Simulation summary

* RbZrF5 [P4/mmm]: HSE06 hybrid DFT formation energy -3.67 eV/atom